Simulation summary

DFT (PBE) run on monoclinic Cd₂HgZn₂Se₄S (Cm, No. 8) finished: calculated band gap = 0.33 eV
r2SCAN meta-GGA run on hexagonal Y₂OTe₂ (P-6m2, No. 187) finished: calculated band gap = 0.86 eV
PBE+D3(BJ) run on cubic CuTe (Fm-3m, No. 225) finished: calculated band gap = 0.00 eV
DFT (PBE) run on eta2-AlCu, (100)-oriented surface, film 10.8 angstroms in thickness finished: calculated band gap = 0.00 eV [measured: bulk AlCu (C2/m): band gap 0 eV (metallic, no gap)]
HSEsol run on rhombohedral InAlAsSb (R3m, No. 160), (11-20)-oriented surface, film 4.3 angstroms in thickness finished: calculated band gap = 2.08 eV
HSE06 hybrid DFT run on HfZr3O8 (Immm) finished: calculated band gap = 5.22 eV
WC run on hexagonal KCaCO₃F (P-6m2, No. 187), (11-20)-oriented surface, film 5.2 angstroms in thickness finished: calculated band gap = 4.39 eV
HSEsol run on trigonal Zn₃S₂Se (P3m1, No. 156), (11-20)-oriented surface, film 7.7 angstroms in thickness finished: calculated band gap = 3.38 eV
DFT (PBEsol) run on monoclinic Ga₂AlP₂As (Cm, No. 8), (010)-oriented surface, film 5.9 angstroms in thickness finished: calculated band gap = 0.28 eV
HSE06@PBE run on tetragonal LaYAl₂O₆ (P4/mmm, No. 123) finished: calculated band gap = 4.85 eV
HSE06@PBE run on tetragonal Na₂PdH₄ (I4/mmm, No. 139) finished: calculated band gap = 3.48 eV
HSE06 hybrid DFT run on orthorhombic CsAg₂I₃ (Cmcm, No. 63) finished: calculated band gap = 3.41 eV